Calculated properties

Compound	Theory	Magnetic moment per atom [μB per atom]	experimental value
γ′-Ni₃Al	r2SCAN meta-GGA	0.23	saturation moment per atom 0.0575 μB (L12)